Calculated properties

r2SCAN on HSE06 geometries run on wurtzite ZnO in P63mc, Ag on Zn's site next to S on O's site, charge 0, spin 1/2, about C3v symmetry, nucleus: Zn with 3 O at 1.95 to 1.96 Å and 1 S at 2.27 Å, 3.78 Å from the atom with the most spin, mean of 3 alike finished: ⁶⁷Zn quadrupolar coupling constant CQ = 12.6 MHz, net unpaired spin inside the atomic Voronoi polyhedron = 0.008 electrons
DD-PBE0 on HSE06 geometries run on InGaZnO4 in P2/m, rhodium substitutional on gallium, Ga and Zn ordered in rows, charge -1, spin 1/2, about Cs symmetry, nucleus: Zn with 4 O at 1.95 to 1.99 Å, 3.14 Å from the atom with the most spin, mean of 2 alike (remark: the sign means little, as η is near 1) finished: ⁶⁷Zn quadrupolar coupling constant CQ = 7.57 MHz
r2SCAN on HSE06 geometries run on beta-Ga2O3, pair made of an iron substitutional on gallium and a zinc substitutional on gallium, charge 0, spin 2, on the Ga site with 4 O at a mean 1.84 Å and the Ga site with 6 O at a mean 2.00 Å, about C1 symmetry, nucleus: Zn with 4 O at 1.90 to 2.03 Å, part of the defect, 3.37 Å from the atom with the most spin finished: ⁶⁷Zn quadrupolar coupling constant CQ = 22.8 MHz, net unpaired spin inside the atomic Voronoi polyhedron = 0.007 electrons
r2SCAN on HSE06 geometries run on AlN, pair made of a gallium substitutional on aluminum and a zinc substitutional on aluminum, charge +1, spin 1, about Cs symmetry, nucleus: Zn with 4 N at 1.92 to 2.15 Å, part of the defect, 2.15 Å from the atom with the most spin finished: ⁶⁷Zn quadrupolar coupling constant CQ = -38.4 MHz, net unpaired spin inside the atomic Voronoi polyhedron = 0.111 electrons